Simulation summary

As$_2$Ba$_2$Ge [P2$_1$/c], silicon-on-arsenic substitution (site 2 of 2), 1 in every 16 substituted by r²SCAN => lattice parameter a 8.823 angstrom, unit-cell parameter b 9.762 angstrom, c-axis lattice parameter 7.715 angstrom, mean dopant–nearest-neighbour distance 2.312 angstrom, per-atom volume change ΔV/V$_0$ 0.216 %
Fe$_3$Pd$_5$ [P4/mmm] by EAM (force field) => elastic constant C$_{44}$ 84.21 GPa, Voigt-Reuss-Hill Poisson ratio ν$_{VRH}$ 0.361, longitudinal acoustic velocity (polycrystalline average) 4.906 km/s, v$_t$ (polycrystal) 2.285 km/s, Debye characteristic temperature from elastic data 320.4 K
PoY [Fm-3m] by GGA-PBEsol => electronic density of states near the Fermi level (within about 0.2 eV) 0.645 states/eV per atom, mean Fermi velocity ⟨v$_F$⟩ 7.136 10⁵ m/s
Ag$_5$Ni$_2$Pt [Cmmm] by r²SCAN => mean atomic volume 15.3 Å3/atom
ordered Mg$_{2.5}$Zn$_{0.5}$In [C2/m], cadmium-on-indium substitution, 1 in every 8 substituted by PET-OMat-S (machine-learned potential) => substitutional energy -0.05 eV
HfS$_2$Se$_2$Sn [C2], chlorine-on-sulfur substitution (3-fold site), 1 in every 8 substituted by r²SCAN => substitutional energy -0.85 eV
Ag$_7$Au$_4$ [P-6m2], platinum-on-gold substitution (11-fold site), 1 in every 16 substituted by GGA-PBEsol => substitutional energy 0.15 eV
Cu$_8$GaY$_3$ [Cm] by rev-vdW-DF2 => electronic density of states near the Fermi level (within about 0.4 eV) 0.550 states/eV per atom